First-principles data

According to harmonic transition-state theory on rev-vdW-DF2, the loss of one H atom from adsorbed N<sub>2</sub>H<sub>4</sub> to the Mo(110) surface, leaving NH<sub>2</sub>NH* and H*, at a C<sub>6</sub>H<sub>6</sub> precoverage of 1.7 per nm² (1.75 nm² cell) (remark: this method missed its lab check on clean surfaces' barriers; any barrier to entering the layer is left out) has a log10(s<sub>r</sub>) at 300 °C, with s<sub>r</sub> the reactive sticking coefficient without blocking by the layer of 0.0.

At the harmonic transition-state theory on RPBE//rev-vdW-DF2 level, the decomposition of adsorbed Ru(CH<sub>2</sub>CHCHCH<sub>2</sub>)(CO)<sub>3</sub> to adsorbed Ru(CH<sub>2</sub>CHCHCH<sub>2</sub>)(CO)<sub>2</sub> and CO over the ruthenium (0001) surface with 7.5 preadsorbed CO per square nanometer (1.59 nm² cell) (remark: the saddle has no imaginary mode on a rigid slab; may be too fast, as any rise to the separated fragments isn't counted) shows a log10(s<sub>r</sub>) at 300 °C, with s<sub>r</sub> the reactive sticking coefficient without blocking by the layer of -15.0.

At the harmonic transition-state theory on r2SCAN+rVV10//rev-vdW-DF2 level, the reaction Rh(acac)(cod)* → Rh(CH3C(O)CHC(CH2)O)(cod)* + H* on Rh(211) precovered with 7.9 NH per nm² (1.78 nm² cell, acac: acetylacetonate, cod: 1,5-cyclooctadiene) (remark: the same calculation in rev-vdW-DF2 missed its lab check on clean surfaces' barriers; any barrier to entering the layer is left out; the slab's lower magnetic state isn't used; may be too fast, as any rise to the separated fragments isn't counted) shows a log10(s<sub>r</sub>) at 300 °C, with s<sub>r</sub> the reactive sticking coefficient without blocking by the layer of -1.4.

At the harmonic transition-state theory on RPBE//rev-vdW-DF2 level, the dissociation of adsorbed N<sub>2</sub>H<sub>4</sub> into NH<sub>2</sub>NH* and H* on Ir(111) bearing 1.9 hexafluoroacetylacetonate per nm² (1.61 nm² cell, hfac: hexafluoroacetylacetonate) (remark: the barrier may be too high, as the path starts above the reactants' lowest state; any barrier to entering the layer is left out) shows a log10(s<sub>r</sub>) at 300 °C, with s<sub>r</sub> the reactive sticking coefficient without blocking by the layer of -4.9.